Formula	Space group	Case	Theory	Remark	Result	measured
CaCo2SiGe	No. 107	In on the Ge site, 20% In	HSE06 hybrid DFT	-	DOS within ~0.4 eV of E_F 0.241 states/eV per atom	-
pyrite-type SiN2	-	Ge on the Si site, 1 in 8	vdW-DF-cx	doubtful: it includes the strain energy of another functional's geometry	ΔE_sub 2.9 eV	-
BaAl2O4	P6322	P substituting for O (5-fold site), 1 in 24	HSE06 hybrid DFT	doubtful: it includes the strain energy of another functional's geometry	ΔE_sub 6.9 eV	-
SnSiO4	No. 47	-	LDA+U	-	directionally averaged hole effective mass (harmonic mean) 1.601 m_e	-
indium monoarsenide	No. 136	(001) surface, 6.5 Å film	HSEsol	-	electron affinity 4.5 eV	InAs (zincblende, F-43m): electron affinity 4.92 eV (298 K)
Mg2SeTe	No. 160	Bi on the Se site, 1 in 16	DD-r²SCANH	-	computed occupied-unoccupied gap 1.957 eV; total spin moment per cell 1 μ_B; maximum local spin moment 0.335 μ_B	-
InB5P3As3	Cm	neutral As vacancy (next to 4 B), 36-atom cell, from the pure elements	DFT-LDA	doubtful: it includes the strain energy of another functional's geometry	energy of formation 4.3 eV	-
cubic strontium titanium oxide	No. 221	-	HSE06 hybrid DFT	-	computed maximum bandgap in the neighbourhood of the Fermi energy 3.345 eV; computed occupied-unoccupied gap 3.345 eV	band gap 3.25 eV (cubic perovskite)